r²SCAN gives a Te dopant on a Cl site (Te_Cl) (next to 1 Ag) in tetragonal double perovskite Cs₂AgAuCl₆ (1 of 24 replaced) (remark: doubtful) a substitutional energy of 2.87 eV. optB88-vdW gives a Nb dopant on a Sc site (Nb_Sc) (3-fold site) in hexagonal Sc₃C₂Sb in P6₃/mmc (1 of 18 replaced) (remark: doubtful: it includes the strain energy of another functional's geometry) a substitutional energy of -0.83 eV. r²SCAN predicts that the (100) surface of V9Ir in C2/m (6.0 Å film) (remark: doubtful) has a density of states within about 0.2 eV of the Fermi energy of 0.955 states/eV per atom, a spin polarisation of the electronic states near the Fermi level of -2.11 % and a highest spin magnetic moment among all atomic sites of 1.672 Bohr magnetons. GGA-PBEsol predicts that the tetragonal BaAgGa₃ (100) surface in I4mm (6.7 Å thick film) has a surface formation energy of 0.83 J/m². DD-r2SCANH predicts that a S dopant on a Se site (S_Se) (next to 1 Al and 2 In) in tetragonal CuIn₄AlSe₈ in P4̄2m (12.5% S doping) has a calculated maximum bandgap in the neighbourhood of the Fermi energy of 1.464 eV and a calculated gap between the highest occupied and lowest unoccupied levels of 1.464 eV. TASK predicts that a sheet of trigonal SiBiTe₃ in P3̄1m (1 layer thick) has an EA of 3.22 eV. r²SCAN predicts that a sheet of In₂AlGaS₃Se has an electron effective mass m* of 0.28 mₑ. rVV10 gives a sheet of monoclinic ZrSn₂S₄Se₂ in C2/m (2-layer) an EA of 5.94 eV. r²SCAN gives the vacancy-ordered double perovskite Rb₂ZrCl₆ (111) surface (17.5 Å thick film) an ionisation energy of 7.24 eV. r²SCAN predicts that the orthorhombic SrAgZn₂In (100) surface in Imm2 (4.3 Å thick film) has a vacuum work function of 3.42 eV. GGA-PBEsol predicts that rhombohedral Ca₄Zn₂Al in R3̄m has an atomic volume of 27.0 A^3/atom. r²SCAN gives a Si dopant on an Al site (Si_Al) (next to 6 Al, 3 Co, 4 Ir and 1 Pt) in triclinic Ir₂Co₂PtAl₅ in P1̄ (1 of 15 replaced) a density of states within about 0.4 eV of the Fermi energy of 0.317 states/eV per atom. HSE gives the trigonal MgYNi₂Si₂ (101̄0) surface in P3̄m1 (10.5 Å thick film) a vacuum work function of 4.68 eV. HSE predicts that the (110) surface of Sc5As4Se in I4/m (6.0 Å film) has a density of states within about 0.2 eV of the Fermi energy of 0.333 states/eV per atom. r²SCAN gives the hexagonal SrAs₂O₆ (101̄1) surface in P6₃/mcm (7.9 Å thick film) a calculated Eg^dir of 3.760 eV. HSE gives a Cd dopant on an Al site (Cd_Al) in orthorhombic LuAlO₃ in Imma (1 of 8 replaced) (remark: doubtful: it includes the strain energy of another functional's geometry) a substitutional energy of 9.33 eV. GGA-PBEsol gives the tetragonal BaSr₃Pd (100) surface in I4mm (12.1 Å thick film) a surface formation energy of 0.41 J/m². HISS predicts that orthorhombic BaAu₃In₃ in Pmmn has an atomic volume of 24.2 A^3/atom. HSE gives the monoclinic RuInO₄ (001) surface in P2/c (10.4 Å thick film) (remark: not the ground state) a mean NN distance of 1.903 angstrom, a distance between the top and bottom atomic planes of the slab of 9.359 angstrom and a minimum atomic pair distance r_min of 1.771 angstrom. HSE gives orthorhombic Y₂Se₂Te in Immm a calculated bandgap energy of 2.22 eV. rSCAN gives the trigonal HgSnSe (112̄0) surface in P3m1 (10.3 Å thick film) a calculated Eg^dir of 1.180 eV. SevenNet-0 (machine-learned potential) gives tetragonal La₃NdS₄F₄ in I4mm a B0 of 88 GPa. r²SCAN predicts that the (11-20) surface of Cs4BeP2 in R-3m (14.9 Å film) has an EA of 1.33 eV. r²SCAN gives Ag3Cu2Al3 in P3m1 an a-axis length of 2.844 angstrom and a lattice parameter c of 17.45 angstrom. TASK predicts that tetragonal MgNi₂O₄ in I4₁/amd has a highest spin magnetic moment among all atomic sites of 0.857 Bohr magnetons. GGA-PBEsol gives a Cd dopant on a Mg site (Cd_Mg) in tetragonal MgPd₄In₃ in I4/mmm (1 of 4 replaced) a density of states within about 0.4 eV of the Fermi energy of 0.347 states/eV per atom. r2SCAN+rVV10+SOC gives a Pd dopant on a Pt site (Pd_Pt) in tetragonal Zr₂PtNi₂ in P4/mbm (1 of 6 replaced) a density of states within about 0.4 eV of the Fermi energy of 0.639 states/eV per atom. HSE gives Hf substituting for Y in YSc2 in P-3m1 (1 in 9) (remark: doubtful: it includes the strain energy of another functional's geometry) a substitutional energy of 0.13 eV. HSE gives the monoclinic Sc₃Zr₂Co₂ (001) surface in C2/m (14.9 Å thick film) a density of states within about 0.2 eV of the Fermi energy of 0.986 states/eV per atom. GGA-PBEsol gives orthorhombic TaNb₅Mo₆ in Immm a θD^el of 384.6 K. GGA-PBEsol predicts that tetragonal Mn₂FeCo in I4/mmm (remark: doubtful) has a heat of formation of -0.02 eV atom⁻¹. r²SCAN predicts that a Zn dopant on a Pt site (Zn_Pt) in hexagonal TiPtSi in P6₃mc (1 of 12 replaced) has an a-axis length of 4.123 angstrom, a lattice parameter c of 6.218 angstrom, an average distance from the impurity site to the 7 nearest atoms of 2.577 angstrom and a lattice volume change on a per-atom basis of -0.675 %.